TlCaErBr₆ [P3̄1c]
functional: r²SCAN+rVV10 shifted to the HSE06 gap
remark: 4f levels left out
onset of direct absorption at 1 per μm: 4.92 eV
calculated onset above band gap: 0.27 eV
onset of direct absorption at 10 per μm: 5.13 eV
direct absorption at 589 nm: 0.00 per μm
efficiency of an ideal solar cell 0.5 μm thick by direct absorption: 0.0 %